Computed values

1. zinc-blende GaAs [F-43m, No. 216], Mg_Ga-Zn_Ga: r2SCAN meta-GGA lowest calculated energy vs. the NN pair (charge -2, separation 5.67 Å) -0.10 eV
2. β-Ga2O3 [C2/m, No. 12], Ge_Ga-Zr_Ga: r2SCAN meta-GGA lowest calculated energy vs. the NN pair (charge +2, separation 4.47 Å) -0.05 eV
3. hexagonal GaN, Si_Ga-Sn_Ga: r2SCAN meta-GGA lowest calculated energy vs. the NN pair (charge +2, separation 4.5 Å) -0.11 eV
4. Si-I, In_Si-Sb_Si: r2SCAN meta-GGA lowest calculated energy vs. the NN pair (charge 0, separation 3.85 Å) 0.32 eV, lowest calculated energy vs. the NN pair (charge 0, separation 4.52 Å) 0.31 eV, lowest calculated energy vs. the NN pair (charge 0, separation 5.45 Å) 0.37 eV